Compound & Space group & System & Method & Remark & Result \\
\hline
H-doped perovskite CaTiO3 (2 interstitial H, 1 Ca-site vacancy in 8 formula units) & - & most stable configuration found, fully relaxed, P1 symmetry, pseudocubic a ≤ b ≤ c & DFT-LDA & the same calculation in PBEsol on the r2SCAN+rVV10 structure missed its lab check & a-axis high-frequency permittivity ε_∞ 5.98; optical dielectric constant along the b axis 6.12; optical permittivity ε_∞ along c 5.82 \\
polar orthorhombic (Pca21) HfO2 with Ce on 6.25% of the cation sites & - & single-domain (111) epitaxial film at -3% in-plane biaxial strain, single Hf30Ce2O64 SQS, 1 ∥ long axis, 3 ∥ polarization defined relative to the fluorite phase & r²SCAN+rVV10 & - & clamped-ion piezoelectric constant e33 0.64 C/m2; e33^int -2.77 C/m2; clamped-ion C33 483 GPa \\
wurtzite GaN & P63mc & interstitial O, charge 0, Cs symmetry, local vibrational mode: the 2nd highest of 3, in a phonon gap & RPBE at r²SCAN's lattice & its lab check passed, but had no case like this & vibrational frequency in the harmonic approximation 441 cm^-1 \\
the aqueous cleavage of the Sn-O bond of Sn(OH)3-OGa(OH)2(H2O) (a cluster model of an oxide of In, Ga, Zn or Sn, such as IGZO or ITO) by HF2⁻ & - & 3 further explicit waters, etchant at 1 mol/L, a path on which the metal first binds the new group & LC-ωPBE-D3(BJ)/SMD//B3LYP-D4 & this method missed its lab check; the change with temperature is unreliable; the metal has fewer neighbors than in many solids, so may react far more easily than its film; the metal may hold too few waters; ωB97M-V's barriers on metals are below measured ones; forms with a further bridge, which can be much lower, were left out & log10 of the Eyring rate constant per bond (s⁻¹) at 80 °C and 1 M etchant 5.9 \\
Ga + In system (two neutral atoms in free space) & - & state: lowest found, energy reference: free atoms & scalar-relativistic Hartree-Fock & not checked against measurements & interatomic potential energy U(r) at r = 0.7 Å 711.1 eV; interatomic potential energy U(r) at r = 0.8 Å 440.7 eV; interatomic potential energy U(r) at r = 0.9 Å 281.4 eV; interatomic potential energy U(r) at r = 1 Å 176.0 eV; interatomic potential energy U(r) at r = 1.1 Å 110.1 eV; interatomic potential energy U(r) at r = 1.2 Å 69.81 eV \\
reaction Co(tmeda)* → Co* + tmeda* on Al/Co-terminated CoAl(110) & - & tmeda: tetramethylethylenediamine & rev-vdW-DF2 & this method puts whole depositions too far uphill; the program warned about an electronic state & reaction energy with each species adsorbed separately 0.85 eV \\
amorphous indium gallium oxide with an atomic In:Ga ratio of 2:1 & - & O atom (of those within 4 Å) whose 1s level changes most at an O vacancy holding one H (charge +1) & LAK ΔSCF on r²SCAN geometries & not checked against measurements; a learned potential made the glass; without the cell's charged background, about 0.2 eV higher per unit of positive charge; some sites include a lasting rearrangement of the glass & O 1s core-level shift (CLS) averaged over 5 sites and referenced to the mean O binding energy in the defect-free film 0.10 eV; ΔBE(O 1s) relative to the O mean in the defect-free film (min of 5 sites) -0.59 eV; shift in O 1s core-electron binding energy (ΔCEBE) from the O average of the film without defects, maximum of 5 sites 0.48 eV \\
clean W(110) & - & surface W atom (bonded to 10 W, and to Si of the adsorbate; level with the adsorbate-free surface's top heavy atom) beside the adsorbed product of the step SiMe3(NMe2) → SiMe3* + NMe2*, 0.88 nm⁻² coverage & r²SCAN+rVV10 & the product may have lower forms & shortest W-W bond distance 2.67 angstrom; longest W–W bond 3.19 angstrom; W–Si bond length to the adsorbate 2.62 angstrom \\
AlN:Be,O (rock salt, Be cation fraction 2.08%, O anion fraction 2.08%) & - & 0 GPa, Al47BeN47O quasirandom supercell, single configuration & r²SCAN+rVV10 & - & mean Al charge state from Bader partitioning, positive for electron loss 2.55 e; mean Be charge state from Bader partitioning, positive for electron loss 1.75 e; mean N charge state from Bader partitioning, positive for electron loss -2.55 e; mean O charge state from Bader partitioning, positive for electron loss -1.79 e \\
gas-phase dissociative ionization e⁻ + SiMe3(vinyl) → SiMe3⁺ + C2H3 + 2 e⁻ & - & - & CCSD(T)//ωB97X-D3(BJ) & not checked against measurements & thermochemical onset at 0 K 10.56 eV \\
hydroxylated monoclinic ZrO2(-111) with 4.5 bridging OH nm⁻² & - & reaction O-H* + Ru(tmm)(CO)3 → O-Ru(CO)3(tmm·H)* (Ru(tmm)(CO)3 = tricarbonyl(trimethylenemethane)ruthenium) at a full inhibitor layer of 3-hexyne (bound by hexyne + H* → C6H11*; 3.0 per nm²), less one molecule per cell,, supercell area 1.33 nm², p_gas = 10 Pa & transition-state theory on HSE06-D3(BJ)//r²SCAN+rVV10 & not checked against measurements; the reference layer relaxed to a lower form; with estimated vibrations & Arrhenius activation energy of the surface reaction starting from the adsorbed state at 250 °C 1.43 eV; log10[k(250 °C)/s⁻¹] for the adsorbed precursor state reacting -0.6; log10 of the backward rate constant (s⁻¹) at 250 °C 1.5; log10(r_fwd / s⁻¹) per site at 250 °C, reverse reaction neglected -9.8 \\
clean Si(001)-2×1 whose outermost atomic layer is As & - & reaction Al (adatom) + As (top layer) → Al (top layer) + As (adatom) (an adatom's exchange into the top layer), 2.36 nm² slab cell & rev-vdW-DF2//r²SCAN+rVV10 & not checked against measurements & E_rxn 0.46 eV \\